Calculated properties

Formula	Symmetry	System	Method	Remark	Result
tungsten digermanide	I4/mmm	Sb incorporated on the W sublattice, on 1 of 9 sublattice sites	PBEsol	-	D(E) averaged from about 0.4 eV below to about 0.4 eV above EF 0.308 states/eV per atom
SrMg4Pd2	P42/mnm	-	optPBE-vdW	-	D(E) averaged from about 0.4 eV below to about 0.4 eV above EF 0.428 states/eV per atom
VRh6Ga	P4/mmm	Ag incorporated on the Rh sublattice (next to 8 Rh and 4 V), on 1 of 24 sublattice sites	BEEF-vdW	doubtful: it includes the strain energy of another functional's geometry	energy of substitution 1.35 eV
BaAg2Sn2(100) surface	I4/mmm	9.6 Å thick film	r²SCAN	-	D(E) averaged from about 0.2 eV below to about 0.2 eV above EF 0.411 states/eV per atom
ordered PbS0.25Se0.75	P4/mmm	-	r²SCAN	-	volume 28.8 Å³/atom
Li2UN2(11-20) surface	P-3m1	3.4 Å thick film	r²SCAN	-	calculated VBM–CBM gap 0.00 eV
Zr2Nb2BiSb	Cmcm	-	BEEF-vdW	doubtful: it includes the strain energy of another functional's geometry	E_form -0.30 eV per atom
ordered PbS0.2Se0.4Te0.4(010) surface	C2/m	8.8 Å thick film	revTPSS	doubtful: it includes the strain energy of another functional's geometry	surface energy σ 0.31 J/m^2
CuGaCl2I2	P1	-	CAM-B3LYP	-	calculated max. energy gap near EF 6.463 eV; calculated energy of the lowest unoccupied state relative to the highest occupied state 6.463 eV
CoAl2TeO8	Cmmm	-	HSE12s	-	calculated VBM–CBM gap 2.23 eV
Co2Pt	Pnma	neutral vacancy on the Co sublattice (site 2 of 2), 24 atoms per supercell	SOGGA11	-	D(E) averaged from about 0.4 eV below to about 0.4 eV above EF 1.261 states/eV per atom; spin polarisation near the Fermi level -55.29 %; total spin moment per cell 29.78 Bohr magnetons; highest spin moment of any atom 1.890 Bohr magnetons
MgLaPt	P4/nmm	-	r²SCAN	-	length of lattice vector a 4.255 Å; unit cell dimension c 7.816 Å